[PBEsol] ZrCo3Al2 (space group P4/mmm, No. 123): electronic density of states near the Fermi level (within about 0.2 eV) = 0.576 states/eV per atom, Voigt–Reuss–Hill shear modulus = 83.07 GPa, Hill-averaged Young's modulus = 215.9 GPa, C11 = 297.1 GPa, C12 = 93.78 GPa, C13 = 138.9 GPa
[r2SCAN] Nd2BiO2 (space group I4/mmm, No. 139): electronic density of states near the Fermi level (within about 0.2 eV) = 1.479 states/eV per atom, spin polarization near the Fermi level = 91.34 %, maximum local spin moment = 2.986 Bohr magnetons
[PBEsol] Mg2RuGa (space group Imm2, No. 44): electronic density of states near the Fermi level (within about 0.2 eV) = 0.253 states/eV per atom, avg. Fermi velocity v_F = 5.226 10⁵ m/s, Voigt–Reuss–Hill shear modulus = 60.66 GPa, Hill-averaged Young's modulus = 147.7 GPa, isotropically averaged Drude plasma energy = 3.466 eV, ρ × λ (directional average) = 23.12 10⁻¹⁶ Ω m²
[mBEEF] InAl3NSb3 (space group R3m, No. 160): electronic density of states near the Fermi level (within about 0.2 eV) = 0.301 states/eV per atom
[r2SCAN] IrPtSn4 (space group P4/mmm, No. 123): electronic density of states near the Fermi level (within about 0.2 eV) = 0.244 states/eV per atom, isotropically averaged Drude plasma energy = 5.111 eV, in-plane Drude plasma frequency = 5.257 eV, ρ × λ (directional average) = 19.92 10⁻¹⁶ Ω m², ρ_0λ within the basal plane = 18.91 10⁻¹⁶ Ω m², ρλ along the c-axis = 22.33 10⁻¹⁶ Ω m²
[LDA] ZrIrAuIn (space group F-43m, No. 216): electronic density of states near the Fermi level (within about 0.2 eV) = 0.637 states/eV per atom, avg. Fermi velocity v_F = 4.721 10⁵ m/s
[LDA+SOC] InZn2 (space group R-3m): electronic density of states near the Fermi level (within about 0.2 eV) = 0.369 states/eV per atom, avg. Fermi velocity v_F = 11.37 10⁵ m/s
[r2SCAN-L] WAlO4 (space group Cmmm): electronic density of states near the Fermi level (within about 0.2 eV) = 0.170 states/eV per atom